First-principles data

HSE gives an Ag2GeTe3(11-1) slab (space group #9) (a half-occupied layer of Ag termination above Ag and Te, from the bulk band edges) an electron affinity of 5.08 eV.